First-principles data

When Cs₂SrPb₂Se₄ [C2/m] (under biaxial strain of -1.5% in the (001) plane, other dimensions fixed) is calculated with PBEsol (remark: doubtful), the mean electronic relative permittivity is 6.480 and the long-wavelength refractive index (mean over directions) is 2.546.